First-principles data

According to dielectric-dependent range-separated hybrid r²SCAN, free-standing 2H-MoSe₂ monolayer with Ru at the Mo site has an equilibrium charge state at midgap of 0.00 e, a most positive stable charge state of 2 e and a most negative stable charge state of -1 e.
At the hybrid DFT (HSE06) level, Cr adatom on free-standing monolayer 2H-MoTe₂ shows an equilibrium charge state at midgap of 1 e, a most positive stable charge state of 1 e and a most negative stable charge state of 0.00 e.
According to dielectric-dependent range-separated hybrid r²SCAN, O on an outer site of N in free-standing monolayer WSi2N4 has an equilibrium charge state at midgap of 1 e, a most positive stable charge state of 1 e and a most negative stable charge state of -1 e.
At the rev-vdW-DF2 level, Ag adatom on free-standing monolayer 2H-WS₂ shows an equilibrium charge state at midgap of 0.00 e.
According to r²SCAN+rVV10, a vacancy of Sn in free-standing monolayer 1T-SnS2 (remark: a further charge may be stable) has an equilibrium charge state at midgap of 0.00 e.
According to rev-vdW-DF2, 4% biaxially tensile-strained free-standing ML 2H-WSe₂ containing one C_Se defect has an equilibrium charge state at midgap of 0.00 e.
At the rev-vdW-DF2 level, free-standing Janus MoSSe ML (2H) containing Mo at one S site shows an equilibrium charge state at midgap of 0.00 e.
At the r²SCAN+rVV10 level, Ga vacancy in freestanding monolayer GaSe shows an equilibrium charge state at midgap of -1 e.
According to dielectric-dependent range-separated hybrid r²SCAN, a through-layer Se divacancy on neighbouring sites of the two faces of free-standing single-layer 1T-PtSe₂ has an equilibrium charge state at midgap of 0.00 e, a most positive stable charge state of 1 e and a most negative stable charge state of -1 e.
At the rev-vdW-DF2 level, an adatom of Al on free-standing pentagonal monolayer PdSe₂ shows an equilibrium charge state at midgap of 0.00 e.
At the r²SCAN+rVV10 level, a vacancy of S in free-standing monolayer MoS2 (2H) under 2% biaxial tension shows an equilibrium charge state at midgap of 0.00 e.
At the rev-vdW-DF2 level, a pair of neighboring O vacancies in the same atomic plane of a freestanding SnO monolayer (remark: a further charge may be stable) shows an equilibrium charge state at midgap of 0.00 e.
According to r²SCAN+rVV10, S substituting for Pd in freestanding pentagonal-structured monolayer PdS₂ has an equilibrium charge state at midgap of 0.00 e.
At the r²SCAN+rVV10 level, P substituting for N in free-standing single-layer h-BN shows an equilibrium charge state at midgap of 0.00 e.
At the r²SCAN+rVV10 level, O on an outer site of N in free-standing monolayer MoSi2N4 shows an equilibrium charge state at midgap of 1 e.
According to rev-vdW-DF2, adsorbed Au atom (Au_ad) on free-standing monolayer 1T-HfS₂ has an equilibrium charge state at midgap of 1 e.
According to hybrid DFT (HSE06), substitutional P on the S site in freestanding GaS monolayer (remark: a charge is only barely stable) has an equilibrium charge state at midgap of -1 e, a most positive stable charge state of 1 e and a most negative stable charge state of -1 e.
At the rev-vdW-DF2 level, the Sb adatom defect in free-standing monolayer InSe shows an equilibrium charge state at midgap of 1 e.
According to dielectric-dependent range-separated hybrid r²SCAN, the in-layer Pt interstitial defect in free-standing ML 1T-PtS₂ (remark: a further charge may be stable) has an equilibrium charge state at midgap of 0.00 e, a most positive stable charge state of 1 e and a most negative stable charge state of -1 e.
According to rev-vdW-DF2, an adatom of Ni on free-standing monolayer 1T-SnSe2 has an equilibrium charge state at midgap of 0.00 e.
According to hybrid DFT (HSE06), C on Sb's site in free-standing monolayer antimonene (buckled honeycomb) has an equilibrium charge state at midgap of 0.00 e, a most positive stable charge state of 0.00 e and a most negative stable charge state of -1 e.
At the hybrid DFT (HSE06) level, free-standing Janus WSSe ML (2H) containing W at one Se site shows an equilibrium charge state at midgap of 0.00 e, a most positive stable charge state of 1 e and a most negative stable charge state of -1 e.
At the r²SCAN+rVV10 level, free-standing 2H-WTe₂ monolayer with W at the Te site shows an equilibrium charge state at midgap of 0.00 e.